First-principles data

mBEEF run on L21 TiFe2Sn finished: E_onset (α = 10 μm⁻¹) = 1.423 eV, R at 589 nm = 59.98 %, 589 nm refractive index = 6.046, k (589 nm) = 3.283, 193 nm refractive index = 1.934, k (193 nm) = 1.944
TASK run on orthorhombic GeO (germanous oxide) in Pca21, Br_O center, sublattice concentration 1/16 finished: net spin magnetisation per cell = 1 Bohr magnetons, largest on-site spin moment = 0.285 Bohr magnetons
SevenNet-l3i5 (machine-learned potential) run on Cd4FeOTe2Se2 in C2 finished: speed of sound (shear waves, polycrystal) = 1.399 km/s, Debye characteristic temperature from elastic data = 155.8 K
DFT-PBEsol run on monoclinic Ba2CoN2 in C2/m finished: length of lattice vector a = 11.58 angstrom, cell length b = 5.597 angstrom, c lattice constant = 7.599 angstrom, ρ_calc = 6.184 g/cc, mean nearest-neighbour (NN) spacing = 2.131 angstrom, ∠(a, c) of the conventional cell = 128.0 deg
DFT-PBEsol run on monoclinic Mo5Si3 (pentamolybdenum trisilicide) in C2/c, Ga_Si center (next to 8 Mo and 2 Si), sublattice concentration 1/12 finished: ΔE_sub = 0.83 eV
HSE12 run on CaAgSb in Pnma, (010) surface, 4.6 Å film finished: theoretical E_gap = 1.18 eV
DFT-HSE06 run on trigonal SrLaPt2P2 (11-20) in P-3m1, 4.1 Å thick layer (remark: doubtful) finished: electronic density of states near the Fermi level (within about 0.2 eV) = 0.293 states/eV per atom
HSE12 run on In7FeP8 in P-4m2, far pair (remark: doubtful: it includes the strain energy of another functional's geometry) finished: pair interaction energy (negative = attractive) = 0.005 eV